* V_Si near the fully strained Si0.5Ge0.5/Si(001) heterointerface, z = 4.9 Å into Si0.5Ge0.5, with z = 0 at interface 1, site surrounded by 2 Ge and 2 Si nearest neighbours: HISS (remark: one site in one model; shallow levels aren't counted) stable charge state at the VBM of Si0.5Ge0.5 0.00 e, stable charge state at the CBM of Si0.5Ge0.5 -2 e